Simulation summary

compound, space group, case, method, result
Ag₂CdGeSe₄, I4̄, -, hybrid DFT (HSE06), E_form -0.42 eV/atom
O₃₂Rb₂Ta₁₅, R3̄, -, DFT (r2SCAN), E_form -2.92 eV/atom
Cd₃SeTe₂, Imm2, temperature: 300, Boltzmann equation in r2SCAN+rVV10, "orientation-averaged phonon thermal conductivity at 300 K from r²SCAN Boltzmann transport calculations 3.91 W/mK; lowest principal lattice thermal conductivity at 300 K from the phonon Boltzmann equation with r2SCAN force constants 3.65 W/mK; κ_L,max/κ_L,min at 300 K (r2SCAN, BTE) 1.12; average relative linewidth ⟨Γ/ω⟩ at 300 K from the r2SCAN phonon Boltzmann equation 3.48 %; fraction of the phonon thermal conductivity carried by interband tunneling at 300 K (r2SCAN BTE) 2.67 %"
Ge₂PtSm, Immm, -, DFT (r2SCAN), photon-energy span of the hyperbolic band 0.00 eV; C*_ab 1; perceptual lightness L* 75; red–green coordinate a* -1; CIELAB b* 1; smallest principal value of ħω_p 2.52 eV
CoScTe, F4̄3m, -, hybrid DFT (HSE06), computed band gap 1.29 eV
chalcopyrite As₂BeGe, -, -, DFT (r2SCAN), "lattice contribution to the thermal conductivity along a at 300 K (Boltzmann transport, r2SCAN functional) 46.57 W/mK; lattice contribution to the thermal conductivity along b at 300 K (Boltzmann transport, r2SCAN meta-GGA) 46.57 W/mK; lattice thermal conductivity κ_L in the c direction at 300 K from the phonon BTE with the r2SCAN functional 45.17 W/mK; phonon MFP at 50% of cumulative κ_L at 300 K from the Boltzmann transport equation with r2SCAN 336.5 nm; Tr(κ_L)/3 of the isotopically pure material at 300 K (BTE, r2SCAN functional) 48.84 W/mK; 4-phonon to total scattering rate ratio for heat-carrying modes (phonon BTE, r2SCAN, 300 K) 5.9 %"
SSiTh₂, R3̄m, -, DFT (r2SCAN), computed band gap 0.00 eV
Ti2WIn, P4/mmm, (001) surface, DFT (r2SCAN), surface energy σ 1.59 J m⁻²